DFT results

At the r²SCAN+rVV10 level, the reaction AlMe2(OiPr) → C5H12AlO* + H* (by C-H scission, on the surface's metal atoms; AlMe2(OiPr) = isopropoxodimethylaluminium) on TiN (100), bare (1.16 nm² cell) (remark: not checked against measurements) shows a reaction energy before product desorption, relative to the separated reactants of -1.82 eV.

At the r²SCAN+rVV10//rev-vdW-DF2 level, the reaction CH2CHCHC* → CHCHCHC* + H* on W(110) (remark: not checked against measurements) shows an energy change of the surface reaction, each species adsorbed on its own of -0.91 eV.

At the RPBE//rev-vdW-DF2 level, the reaction cyclo[CH(SiH)CHCHCHCH]* → (Cp)* + SiH* on Sc/Si-terminated ScSi(010) (axes c < a < b) (remark: not checked against measurements; the program warned about an electronic state) shows an energy change of the surface reaction, each species adsorbed on its own of -1.51 eV.

According to rev-vdW-DF2, the reaction NiCp2* + H* → Ni(Cp)* + CpH* on Ni/Si-terminated NiSi(111) (remark: this method puts whole depositions too far uphill) has an energy change of the surface reaction, each species adsorbed on its own of -2.31 eV.

At the optB88-vdW//r²SCAN+rVV10 level, the reaction Al(iBu)3 → AlC8H18* + C4H9* (Al(iBu)3 = triisobutylaluminium) on amorphous SiO2 film surface with an areal OH density of 4.1/nm² (1.45 nm² cell) (remark: not checked against measurements; one patch of a glass that a learned potential made; the slab has a lower form) shows an E(adsorbed products) − E(separated reactants), with the surface annealed of -2.28 eV.

According to r²SCAN on r²SCAN+rVV10 geometries, the reaction Si-CH3 + HCl → Si-Cl + CH4 of one molecule with one Si-CH3 bond in amorphous carbon-doped silicon oxide (SiCOH) with a methyl/Si molar ratio of one third (represented by Si30C10O55H30) (lowest found in a search over such bonds) (remark: the same calculation in r2SCAN+rVV10 missed its lab check on reaction energies; the glass is a bond-switching model) has a reaction energy (relative to the gas-phase molecule and pristine glass, by-product in the gas phase, negative if exothermic) of -1.04 eV.

At the RPBE//rev-vdW-DF2 level, the carbon-depositing step CH3C(C)C* → CH3CC* + C* on the (0001) face of ruthenium (remark: not checked against measurements) shows an energy change of the surface reaction, each species adsorbed on its own of -0.21 eV.

At the RPBE//r²SCAN+rVV10 level, the reaction SiH2(g) + H* → SiH3* (insertion in a surface bond) at a surface Si atom on strained Si(001)-2x1:H (−1.5% in-plane, negative for compression) (2.29 nm² cell) (remark: not checked against measurements; a structure isn't fully relaxed) shows an overall reaction energy, from the separated reactants to the product of -2.46 eV.